## Mn(SeO4)2 (C2/m)
r2SCAN+rVV10 results
lattice vibrational free energy at 50 K: 77 meV per atom
lattice vibrational free energy at 100 K: 75 meV per atom
lattice vibrational free energy at 200 K: 64 meV per atom
lattice vibrational free energy at 298 K: 47 meV per atom
lattice vibrational free energy at 600 K: -38 meV per atom
lattice vibrational free energy at 1000 K: -205 meV per atom

## ZrTi2Ni9 (R-3m)
r²SCAN results
volumetric expansion from zero-point vibrations relative to the static lattice: 0.48 % of volume
V(300 K): 12.00 Å^3/atom
ρ(300 K): 8.25 g/cm3
B_static: 202 GPa
bulk modulus at 0 K: 199 GPa
bulk modulus at 300 K: 194 GPa

## PtSnSe4 (C2/m)
HSE06+SOC results
relaxation-time-normalized electrical conductivity of the undoped crystal along its most conductive axis at 600 K: 0.00062 ×10¹⁸ per Ω m s
relaxation-time-normalized electrical conductivity of the undoped crystal along its most conductive axis at 900 K: 0.029 ×10¹⁸ per Ω m s
σ/τ (no doping, second principal direction, T = 600 K): 0.00032 ×10¹⁸ per Ω m s
σ/τ (no doping, second principal direction, T = 900 K): 0.018 ×10¹⁸ per Ω m s
undoped σ/τ along the least conducting axis at 600 K: 0.00031 ×10¹⁸ per Ω m s
undoped σ/τ along the least conducting axis at 900 K: 0.014 ×10¹⁸ per Ω m s

## AgPtRhO4 (Imma)
r²SCAN results
lattice vibrational free energy at 50 K: 67 meV per atom
lattice vibrational free energy at 100 K: 65 meV per atom
lattice vibrational free energy at 200 K: 55 meV per atom
lattice vibrational free energy at 298 K: 38 meV per atom
lattice vibrational free energy at 600 K: -50 meV per atom
lattice vibrational free energy at 1000 K: -221 meV per atom